Relaxed structures from a DFT study of SiIN(C(CH3)(NCH(CH3)2))(CH(CH3)2) adsorbed on Co/Si-terminated CoSi2(110)

They can include metastable forms and reference structures, such as a clean host or a free molecule. Learned potentials proposed many of the starting structures, and made any amorphous part.

A slab (C8Co40H17IN2Si81), relaxed in rev-vdW-DF2 with the first 72 atoms held:
149
Lattice="13.1029 0 0 -4.3676 12.3535 0 0 0 27.5" pbc="T T F"
Co 0 0 6
Co 6.551 0 6
Si 2.184 0.772 6
Si 8.735 0.772 6
Si 0 2.316 6
Si 6.551 2.316 6
Co 2.184 3.088 6
Co 8.735 3.088 6
Si 4.368 3.861 6
Si 10.919 3.861 6
Si 2.184 5.405 6
Si 8.735 5.405 6
Co -2.184 6.177 6
Co 4.368 6.177 6
Si 0 6.949 6
Si 6.551 6.949 6
Si -2.184 8.493 6
Si 4.368 8.493 6
Co 0 9.265 6
Co 6.552 9.265 6
Si 2.184 10.037 6
Si 8.735 10.037 6
Si 0 11.581 6
Si 6.551 11.581 6
Co 3.276 0 7.891
Co 9.827 0 7.891
Si 5.46 0.772 7.891
Si 12.011 0.772 7.891
Si 3.276 2.316 7.891
Si 9.827 2.316 7.891
Co -1.092 3.088 7.891
Co 5.459 3.088 7.891
Si 1.092 3.861 7.891
Si 7.643 3.861 7.891
Si -1.092 5.405 7.891
Si 5.46 5.405 7.891
Co 1.092 6.177 7.891
Co 7.643 6.177 7.891
Si 3.276 6.949 7.891
Si 9.827 6.949 7.891
Si 1.092 8.493 7.891
Si 7.643 8.493 7.891
Co -3.276 9.265 7.891
Co 3.276 9.265 7.891
Si -1.092 10.037 7.891
Si 5.46 10.037 7.891
Si -3.276 11.581 7.891
Si 3.276 11.581 7.891
Co 0 0 9.783
Co 6.551 0 9.783
Si 2.184 0.772 9.783
Si 8.735 0.772 9.783
Si 0 2.316 9.783
Si 6.551 2.316 9.783
Co 2.184 3.088 9.783
Co 8.735 3.088 9.783
Si 4.368 3.861 9.783
Si 10.919 3.861 9.783
Si 2.184 5.405 9.783
Si 8.735 5.405 9.783
Co -2.184 6.177 9.783
Co 4.368 6.177 9.783
Si 0 6.949 9.783
Si 6.551 6.949 9.783
Si -2.184 8.493 9.783
Si 4.368 8.493 9.783
Co 0 9.265 9.783
Co 6.552 9.265 9.783
Si 2.184 10.037 9.783
Si 8.735 10.037 9.783
Si 0 11.581 9.783
Si 6.551 11.581 9.783
Co 9.834 0.016 11.641
Co 1.101 6.163 11.622
Co 7.657 6.189 11.629
Co 3.275 9.257 11.621
Co 9.811 9.267 11.627
Si 3.309 11.553 11.609
Si 5.487 0.753 11.698
Si 12.02 0.764 11.702
Si 3.274 2.337 11.719
Si 9.786 2.33 11.704
Co 11.973 3.087 11.658
Si 1.066 3.859 11.656
Si 7.653 3.889 11.679
Si -1.099 5.415 11.697
Si 5.456 5.421 11.732
Si 3.281 6.946 11.684
Si 9.856 6.957 11.676
Si 1.08 8.479 11.693
Si 7.62 8.515 11.704
Si -1.102 9.987 11.688
Si 5.475 10.034 11.7
Si -3.299 11.577 11.701
Co -1.086 12.343 11.706
Co 5.471 3.09 11.803
Si 0.117 11.423 13.387
Si 2.081 0.833 13.462
Co 2.089 3.12 13.514
Si 10.854 3.875 13.537
Co 4.373 6.299 13.545
Si 6.61 6.973 13.529
Si -2.242 8.516 13.549
Co 2.294 12.152 13.473
Si 8.742 0.798 13.558
Si 6.517 2.123 13.607
Si -0.065 2.308 13.557
Co 8.633 3.114 13.612
Si 2.193 5.431 13.562
Si 8.722 5.531 13.559
Co -2.165 6.197 13.565
Si 0.064 6.857 13.562
Si 4.348 8.596 13.556
Co -0.027 9.168 13.581
Co 6.549 9.299 13.6
Si 2.191 9.866 13.625
Si 8.767 10.006 13.552
Si 6.496 11.612 13.552
Co 8.698 12.327 13.588
Si 4.322 3.941 13.651
N 5.641 2.14 15.145
Si 7.759 4.146 15.362
H 6.429 0.278 15.493
C 5.078 3.43 15.503
H 4.404 6.313 15.533
H 3.871 0.239 15.868
H 3.186 2.563 16.021
N 6.142 4.334 16.004
C 5.893 1.045 16.12
C 3.872 3.317 16.434
H 3.314 4.257 16.499
C 4.643 0.332 16.647
C 4.676 6.356 16.612
H 6.776 6.118 16.811
H 4.901 7.409 16.833
H 7.824 1.738 16.878
C 5.891 5.473 16.939
H 0.551 11.67 16.97
I 9.386 4.751 17.202
H 3.775 6.073 17.172
C 6.847 1.402 17.259
H 4.16 3.009 17.45
H 4.199 0.848 17.509
H 7.017 0.515 17.888
H 6.434 2.197 17.896
C 5.857 5.065 18.418
H 4.945 4.508 18.669
H 6.734 4.463 18.685
H 5.871 5.975 19.039

A slab (C8Co40H17IN2Si81), relaxed in rev-vdW-DF2 with the first 72 atoms held:
149
Lattice="13.1029 0 0 -4.3676 12.3535 0 0 0 27.5" pbc="T T F"
Co 0 0 6
Co 6.551 0 6
Si 2.184 0.772 6
Si 8.735 0.772 6
Si 0 2.316 6
Si 6.551 2.316 6
Co 2.184 3.088 6
Co 8.735 3.088 6
Si 4.368 3.861 6
Si 10.919 3.861 6
Si 2.184 5.405 6
Si 8.735 5.405 6
Co -2.184 6.177 6
Co 4.368 6.177 6
Si 0 6.949 6
Si 6.551 6.949 6
Si -2.184 8.493 6
Si 4.368 8.493 6
Co 0 9.265 6
Co 6.552 9.265 6
Si 2.184 10.037 6
Si 8.735 10.037 6
Si 0 11.581 6
Si 6.551 11.581 6
Co 3.276 0 7.891
Co 9.827 0 7.891
Si 5.46 0.772 7.891
Si 12.011 0.772 7.891
Si 3.276 2.316 7.891
Si 9.827 2.316 7.891
Co -1.092 3.088 7.891
Co 5.459 3.088 7.891
Si 1.092 3.861 7.891
Si 7.643 3.861 7.891
Si -1.092 5.405 7.891
Si 5.46 5.405 7.891
Co 1.092 6.177 7.891
Co 7.643 6.177 7.891
Si 3.276 6.949 7.891
Si 9.827 6.949 7.891
Si 1.092 8.493 7.891
Si 7.643 8.493 7.891
Co -3.276 9.265 7.891
Co 3.276 9.265 7.891
Si -1.092 10.037 7.891
Si 5.46 10.037 7.891
Si -3.276 11.581 7.891
Si 3.276 11.581 7.891
Co 0 0 9.783
Co 6.551 0 9.783
Si 2.184 0.772 9.783
Si 8.735 0.772 9.783
Si 0 2.316 9.783
Si 6.551 2.316 9.783
Co 2.184 3.088 9.783
Co 8.735 3.088 9.783
Si 4.368 3.861 9.783
Si 10.919 3.861 9.783
Si 2.184 5.405 9.783
Si 8.735 5.405 9.783
Co -2.184 6.177 9.783
Co 4.368 6.177 9.783
Si 0 6.949 9.783
Si 6.551 6.949 9.783
Si -2.184 8.493 9.783
Si 4.368 8.493 9.783
Co 0 9.265 9.783
Co 6.552 9.265 9.783
Si 2.184 10.037 9.783
Si 8.735 10.037 9.783
Si 0 11.581 9.783
Si 6.551 11.581 9.783
Co 5.459 3.079 11.624
Co 1.107 6.175 11.641
Co 3.282 9.239 11.628
Co 9.823 9.271 11.618
Co -1.105 12.352 11.619
Si 5.447 0.757 11.675
Si 12.022 0.766 11.706
Si 3.267 2.319 11.704
Si 9.864 2.343 11.651
Co -1.076 3.103 11.68
Si 7.641 3.832 11.673
Si 1.134 3.857 11.699
Si -1.078 5.437 11.659
Si 5.441 5.39 11.706
Co 7.649 6.154 11.687
Si 3.296 6.922 11.709
Si 9.838 6.956 11.679
Si 1.072 8.492 11.691
Si 7.644 8.487 11.687
Si -1.081 10.028 11.703
Si 5.461 10.025 11.7
Si -3.281 11.586 11.694
Si 3.248 11.565 11.691
Co 9.776 0.037 11.822
Si 0.077 2.3 13.474
Co 8.729 2.943 13.522
Si 8.826 5.284 13.475
Si 2.148 5.418 13.544
Co -2.16 6.213 13.526
Si 0.026 6.949 13.54
Si 6.526 6.927 13.516
Si -2.207 8.52 13.538
Si 4.363 8.469 13.529
Si 2.172 9.981 13.48
Si 6.646 11.501 13.468
Co 2.096 12.283 13.523
Si 2.261 0.752 13.576
Si 6.517 2.264 13.551
Co 2.23 3.098 13.596
Si 4.458 3.797 13.578
Si 11.091 3.931 13.641
Co 4.357 6.135 13.596
Co 6.561 9.224 13.569
Co -0.006 9.264 13.591
Si 8.773 9.984 13.56
Si -0.107 11.586 13.573
Co -4.321 12.339 13.572
Si 8.609 0.703 13.928
Si 9.941 2.818 15.33
H 2.472 11.924 15.463
H 8.452 12.205 15.715
N 8.767 0.181 15.787
H -0.6 2.318 16.11
N 10.674 1.411 16.245
H 3.913 9.902 16.222
C 3.148 11.945 16.356
C 9.834 0.408 16.567
C 12.927 0.334 16.709
H 2.214 10.041 16.705
H 0.878 0.626 16.82
C 12.058 1.585 16.808
C 3.212 10.492 16.829
H 6.707 1.538 16.881
I 9.081 4.275 17.212
C 6.85 0.548 17.341
H 5.913 10.876 17.476
H 8.337 11.921 17.463
H 5.861 0.15 17.616
C 5.711 11.914 17.782
H 3.487 10.395 17.887
C 12.121 2.229 18.197
H 11.572 3.177 18.227
H 7.431 0.683 18.266
H 0.074 2.437 18.426
H 4.82 11.904 18.42
H 6.544 12.283 18.376
H 11.73 1.582 18.995

A slab (C8Co40H17IN2Si81), relaxed in rev-vdW-DF2 with the first 72 atoms held:
149
Lattice="13.1029 0 0 -4.3676 12.3535 0 0 0 27.5" pbc="T T F"
Co 0 0 6
Co 6.551 0 6
Si 2.184 0.772 6
Si 8.735 0.772 6
Si 0 2.316 6
Si 6.551 2.316 6
Co 2.184 3.088 6
Co 8.735 3.088 6
Si 4.368 3.861 6
Si 10.919 3.861 6
Si 2.184 5.405 6
Si 8.735 5.405 6
Co -2.184 6.177 6
Co 4.368 6.177 6
Si 0 6.949 6
Si 6.551 6.949 6
Si -2.184 8.493 6
Si 4.368 8.493 6
Co 0 9.265 6
Co 6.552 9.265 6
Si 2.184 10.037 6
Si 8.735 10.037 6
Si 0 11.581 6
Si 6.551 11.581 6
Co 3.276 0 7.891
Co 9.827 0 7.891
Si 5.46 0.772 7.891
Si 12.011 0.772 7.891
Si 3.276 2.316 7.891
Si 9.827 2.316 7.891
Co -1.092 3.088 7.891
Co 5.459 3.088 7.891
Si 1.092 3.861 7.891
Si 7.643 3.861 7.891
Si -1.092 5.405 7.891
Si 5.46 5.405 7.891
Co 1.092 6.177 7.891
Co 7.643 6.177 7.891
Si 3.276 6.949 7.891
Si 9.827 6.949 7.891
Si 1.092 8.493 7.891
Si 7.643 8.493 7.891
Co -3.276 9.265 7.891
Co 3.276 9.265 7.891
Si -1.092 10.037 7.891
Si 5.46 10.037 7.891
Si -3.276 11.581 7.891
Si 3.276 11.581 7.891
Co 0 0 9.783
Co 6.551 0 9.783
Si 2.184 0.772 9.783
Si 8.735 0.772 9.783
Si 0 2.316 9.783
Si 6.551 2.316 9.783
Co 2.184 3.088 9.783
Co 8.735 3.088 9.783
Si 4.368 3.861 9.783
Si 10.919 3.861 9.783
Si 2.184 5.405 9.783
Si 8.735 5.405 9.783
Co -2.184 6.177 9.783
Co 4.368 6.177 9.783
Si 0 6.949 9.783
Si 6.551 6.949 9.783
Si -2.184 8.493 9.783
Si 4.368 8.493 9.783
Co 0 9.265 9.783
Co 6.552 9.265 9.783
Si 2.184 10.037 9.783
Si 8.735 10.037 9.783
Si 0 11.581 9.783
Si 6.551 11.581 9.783
Co 3.286 0.007 11.62
Co 5.456 3.087 11.615
Co 7.647 6.174 11.623
Co 3.281 9.275 11.631
Co 9.822 9.276 11.623
Co 5.462 12.34 11.623
Si 5.485 0.752 11.741
Si 12.02 0.758 11.703
Si 3.277 2.32 11.701
Si 9.799 2.325 11.701
Si 1.106 3.857 11.705
Si 7.648 3.861 11.677
Si -1.093 5.413 11.685
Si 5.457 5.413 11.71
Co 1.117 6.181 11.667
Si 3.315 6.961 11.707
Si 9.825 6.958 11.667
Si 1.094 8.526 11.685
Si 7.63 8.496 11.707
Si -1.08 10.042 11.697
Si 5.477 10.01 11.701
Si -3.269 11.59 11.693
Si 3.223 11.575 11.708
Co 11.983 3.105 11.813
Si -0.035 7.033 13.439
Si 8.765 0.65 13.451
Si 0.124 2.236 13.476
Si 6.503 2.369 13.531
Si 2.264 5.378 13.489
Co -2.189 6.232 13.506
Si 6.555 11.55 13.503
Si 2.24 0.727 13.595
Co 2.234 3.085 13.575
Co 8.701 3.103 13.604
Si 4.442 3.848 13.588
Si 8.723 5.429 13.557
Co 4.413 6.204 13.585
Si 6.641 6.904 13.576
Si 4.322 8.533 13.574
Si -2.202 8.557 13.561
Co 6.546 9.238 13.593
Co 0.01 9.311 13.571
Si 2.219 9.996 13.559
Si 8.771 9.974 13.563
Si -0.056 11.632 13.574
Co 8.75 12.307 13.567
Co 6.555 0.005 13.685
Si 10.833 3.915 13.832
Si 9.152 1.929 15.358
H -1.705 5.904 15.363
N 11.348 3.889 15.737
H 12.764 0.126 15.918
H 0.655 5.083 16.07
I 7.118 0.312 16.307
C -1.512 5.266 16.268
N 10.66 1.745 16.35
H 5.92 12.087 16.358
H 0.071 6.699 16.505
C 11.418 2.845 16.574
C -0.085 5.622 16.68
H 9.513 5.518 16.84
C 7.959 12.255 16.908
C 10.886 0.406 16.997
H 7.955 11.16 17.017
C 10.514 5.674 17.27
H 0.276 2.939 17.427
H 10.623 6.745 17.499
H -0.11 0.314 17.677
H 0.122 5.429 17.741
C -0.77 2.894 17.766
H 10.576 5.119 18.218
C 10.301 0.302 18.409
H 9.28 0.706 18.449
H 12.206 2.03 18.415
H -0.963 3.791 18.363
H 5.883 11.594 18.692
H 10.907 0.819 19.166

A slab (C8Co40H17IN2Si81), relaxed in rev-vdW-DF2 with the first 72 atoms held:
149
Lattice="13.1029 0 0 -4.3676 12.3535 0 0 0 27.5" pbc="T T F"
Co 0 0 6
Co 6.551 0 6
Si 2.184 0.772 6
Si 8.735 0.772 6
Si 0 2.316 6
Si 6.551 2.316 6
Co 2.184 3.088 6
Co 8.735 3.088 6
Si 4.368 3.861 6
Si 10.919 3.861 6
Si 2.184 5.405 6
Si 8.735 5.405 6
Co -2.184 6.177 6
Co 4.368 6.177 6
Si 0 6.949 6
Si 6.551 6.949 6
Si -2.184 8.493 6
Si 4.368 8.493 6
Co 0 9.265 6
Co 6.552 9.265 6
Si 2.184 10.037 6
Si 8.735 10.037 6
Si 0 11.581 6
Si 6.551 11.581 6
Co 3.276 0 7.891
Co 9.827 0 7.891
Si 5.46 0.772 7.891
Si 12.011 0.772 7.891
Si 3.276 2.316 7.891
Si 9.827 2.316 7.891
Co -1.092 3.088 7.891
Co 5.459 3.088 7.891
Si 1.092 3.861 7.891
Si 7.643 3.861 7.891
Si -1.092 5.405 7.891
Si 5.46 5.405 7.891
Co 1.092 6.177 7.891
Co 7.643 6.177 7.891
Si 3.276 6.949 7.891
Si 9.827 6.949 7.891
Si 1.092 8.493 7.891
Si 7.643 8.493 7.891
Co -3.276 9.265 7.891
Co 3.276 9.265 7.891
Si -1.092 10.037 7.891
Si 5.46 10.037 7.891
Si -3.276 11.581 7.891
Si 3.276 11.581 7.891
Co 0 0 9.783
Co 6.551 0 9.783
Si 2.184 0.772 9.783
Si 8.735 0.772 9.783
Si 0 2.316 9.783
Si 6.551 2.316 9.783
Co 2.184 3.088 9.783
Co 8.735 3.088 9.783
Si 4.368 3.861 9.783
Si 10.919 3.861 9.783
Si 2.184 5.405 9.783
Si 8.735 5.405 9.783
Co -2.184 6.177 9.783
Co 4.368 6.177 9.783
Si 0 6.949 9.783
Si 6.551 6.949 9.783
Si -2.184 8.493 9.783
Si 4.368 8.493 9.783
Co 0 9.265 9.783
Co 6.552 9.265 9.783
Si 2.184 10.037 9.783
Si 8.735 10.037 9.783
Si 0 11.581 9.783
Si 6.551 11.581 9.783
Co 9.841 0.01 11.624
Si 3.307 2.286 11.62
Co 5.466 3.087 11.642
Co 11.999 3.095 11.607
Co 7.651 6.178 11.638
Co -3.276 9.281 11.622
Co 3.282 9.283 11.644
Co -1.083 12.331 11.611
Si 12.032 0.737 11.719
Si 5.476 0.759 11.712
Si 9.806 2.328 11.713
Si 7.657 3.847 11.707
Si 1.092 3.863 11.677
Si -1.119 5.417 11.737
Si 5.471 5.401 11.653
Si 3.279 6.947 11.706
Si 9.828 6.96 11.679
Si 1.09 8.506 11.713
Si 7.643 8.513 11.699
Si -1.09 10.031 11.679
Si 5.49 10.048 11.699
Si -3.306 11.599 11.741
Si 3.28 11.609 11.71
Co 1.084 6.18 11.855
Si 2.258 0.699 13.523
Si -0.109 2.344 13.464
Co 2.194 2.971 13.487
Si 4.334 3.853 13.54
Co 4.444 6.161 13.499
Si 6.586 6.982 13.546
Si -2.207 8.507 13.525
Si 4.429 8.489 13.478
Co -0.033 9.331 13.534
Si 2.171 10.067 13.514
Co 6.571 0.035 13.591
Si 8.795 0.737 13.572
Si 6.517 2.352 13.552
Co 8.718 3.071 13.599
Si 10.926 3.829 13.551
Si 8.66 5.386 13.552
Co 10.81 6.182 13.555
Co 6.597 9.301 13.575
Si 8.803 10.013 13.58
Si -0.013 11.642 13.584
Si 6.511 11.62 13.562
Co 0.015 0.028 13.707
Si 2.243 5.296 13.693
Si -0.047 6.979 13.675
N 0.367 6.52 15.331
Si 1.276 3.078 15.397
C 1.573 5.726 15.581
H 2.9 7.429 15.634
H -2.407 6.823 15.734
H -0.879 9.028 15.949
I 0.256 0.758 16.339
C 2.656 6.567 16.27
N 1.283 4.479 16.388
H 3.576 5.983 16.429
H -1.792 5.32 16.486
C -0.375 6.974 16.536
C -1.799 6.416 16.57
C -0.328 8.493 16.741
H 0.709 8.858 16.738
H 2.326 6.97 17.242
H 0.154 6.529 17.39
H -2.318 6.701 17.5
H -0.793 8.762 17.704
H 3.564 3.91 17.763
C 1.445 4.43 17.869
H 2.483 2.51 17.983
H 1.658 5.454 18.203
H -0.098 2.941 18.3
C 2.648 3.564 18.263
H -0.685 4.616 18.326
C 0.168 3.971 18.576
H 2.809 3.597 19.351
H 0.315 3.999 19.666
